Calculated properties

MgIr3 (space group Imm2), biaxially strained by -1.5% in the (001) plane by DFT-r2SCAN => min. optical phonon freq. at Γ (imag. as negative) 122.7 cm^-1